Nb$_{16}$Y$_2$C$_9$ in C2/m, close pair
functional: HSE06
remark: doubtful: it includes the strain energy of another functional's geometry
pair interaction energy E$_{int}$ (negative values indicate attraction): -0.217 eV

In$_5$Ni$_2$Zr in C2/m, iron substitutional on nickel, 1 in 8
functional: HSE06
remark: doubtful
substitutional energy: 1.05 eV

MnLu$_2$Se$_4$ in I4$_1$/amd, zirconium substitutional on lutetium, 1 in 8
functional: PBEsol
a-axis length: 7.930 Å
cell length c: 11.20 Å
doped-site bond distance d$_{avg}$, averaged over the 6 nearest neighbours: 2.706 Å
per-atom volume change ΔV/V$_0$: -1.272 %

CuSc$_6$Te$_2$ in P-62m, neutral antisite copper on the tellurium sublattice, 27-atom cell
functional: r2SCAN
near-Fermi-level density of states (DOS, window half-width ≈ 0.4 eV): 1.146 states/eV per atom

CuPbAsF in P4/nmm
functional: r2SCAN
average volume per atom: 18.0 Å^3/atom

Y$_2$Se$_2$Te in Immm
functional: HSE06
calculated energy band gap: 2.22 eV

CuIr$_4$ in I4/m
functional: SevenNet-l3i5 (machine-learned potential)
formation enthalpy: 0.06 eV atom⁻¹

Bi$_3$SbGe$_2$O$_{10}$ in P1
functional: PBEsol
average volume per atom: 14.3 Å^3/atom

Zn$_2$HfSc in P4/mmm, (110) surface, 9.2 Å film
functional: HSE06
near-Fermi-level density of states (DOS, window half-width ≈ 0.2 eV): 0.546 states/eV per atom

Ag3Cu2 in R-3m
functional: EAM (force field)
Voigt–Reuss–Hill shear modulus: 32.95 GPa
Hill Young's modulus E$_H$: 90.05 GPa
C11: 167.9 GPa
C12: 87.96 GPa
C13: 80.25 GPa
C33: 178.9 GPa

Ru$_3$Ti$_5$, (110) thin film, about 9 Å thick, with Ni for the outermost Ru
functional: r2SCAN
near-Fermi-level density of states (DOS, window half-width ≈ 0.2 eV): 0.835 states/eV per atom

Sr2GeO4 in Ama2, La substituting for Sr (15-fold site), 1 in 8
functional: HSE06
a-axis length: 7.919 Å
lattice constant b: 9.331 Å
cell length c: 5.912 Å
mean dopant–nearest-neighbour distance: 2.271 Å
per-atom volume change ΔV/V$_0$: 0.029 %

AlInSb$_2$ in R3m, silicon substitutional on aluminum (site 2 of 2), 1 in 8
functional: HSE06
calculated ε(lowest unoccupied) − ε(highest occupied): 0.000 eV

MgZn2S2Se in Imm2, (100) surface, 5.8 Å film
functional: PBEsol
E$_{vac}$ − E$_{CBM}$: 3.51 eV

wolframite-type TaScO$_4$, indium substitutional on tantalum, 1 in 8
functional: evGW0@r2SCAN
calculated widest gap in the density of states around E$_F$: 3.951 eV
calculated ε(lowest unoccupied) − ε(highest occupied): 2.045 eV

GaRuMg$_2$ in P6$_3$/mmc, (10-10) surface, 11.2 Å film
functional: PBEsol
E$_{surf}$: 1.66 J/m2

Janus SnSSe in P3m1
functional: rev-vdW-DF2
formation enthalpy: -0.41 eV atom⁻¹

Y2Zn4GaAl3 in P-4m2, Hg substituting for Ga, 1 in 4
functional: r2SCAN
substitutional energy: 0.45 eV

Zr$_2$Ge in P-62m
functional: PBEsol
average volume per atom: 19.7 Å^3/atom

TiZrHf$_2$Se$_8$ in C2/m, 2D form, 3 layers
functional: HSE06+D3
ionization potential: 5.93 eV

Cu$_2$Ag$_3$Co in C2/m, (100) surface, 16.4 Å film
functional: PBEsol
near-Fermi-level density of states (DOS, window half-width ≈ 0.2 eV): 0.810 states/eV per atom
DOS spin polarization near E$_F$: -61.51 %
highest spin moment of any atom: 1.579 μB

Pt$_5$S$_2$Se$_6$Te$_2$ in Cm, neutral tellurium vacancy defect (site 1 of 2), 30-atom cell, from the pure elements
functional: MACE-MPA-0 (machine-learned potential)
remark: doubtful: it includes the strain energy of another functional's geometry
formation energy: 1.17 eV

HgGaTeI in P3m1, sheet, 1 layer
functional: mBEEF
remark: doubtful
E$_{vac}$ − E$_{CBM}$: 4.02 eV

CuBa$_2$O$_2$F in R-3m, nickel substitutional on copper, 1 in 7
functional: PBEsol
calculated ε(lowest unoccupied) − ε(highest occupied): 0.000 eV

CuCo$_3$ in P-6m2
functional: r2SCAN
a-axis length: 2.472 Å
cell length c: 8.258 Å
density ρ: 9.135 g cm⁻³
mean distance to the closest neighbouring atom: 2.463 Å
average nearest-neighbor distance around Cu (CN = 12): 2.515 Å

ScTaFe4 in F-43m, neutral Fe-on-Sc antisite, 24-atom cell
functional: PBEsol+DMFT
max. long-lived d moment (PM state): 2.286 μB
largest unscreened (instantaneous) d-shell local moment: 2.619 μB

MoHfSb in I4/mmm, neutral antisite molybdenum on the antimony sublattice, 30-atom cell
functional: optB88-vdW
near-Fermi-level density of states (DOS, window half-width ≈ 0.4 eV): 0.480 states/eV per atom

Mo$_4$W$_5$Nb in P4/mmm, (110) surface, 4.5 Å film
functional: r2SCAN
near-Fermi-level density of states (DOS, window half-width ≈ 0.2 eV): 0.964 states/eV per atom

Au$_2$Tl$_2$Th$_2$SeS$_5$ in Amm2
functional: HSE06
strong optical absorption onset E$_{onset}$ at 10 μm⁻¹: 2.935 eV
reflectivity at 589 nm: 27.59 %
refractive index at 589 nm: 3.213
extinction coefficient κ (λ = 589 nm): 0.000
refractive index at 193 nm: 1.827
extinction coefficient κ (λ = 193 nm): 1.956

AuPd$_2$ in C2/c, (001) surface, 4.6 Å film
functional: r2SCAN
near-Fermi-level density of states (DOS, window half-width ≈ 0.2 eV): 1.641 states/eV per atom

SnZnPdIr in I-4m2
functional: SevenNet-0 (machine-learned potential)
bulk modulus K: 156 GPa

SnAlO$_3$ in P-31m
functional: r2SCAN
formation enthalpy: -2.37 eV atom⁻¹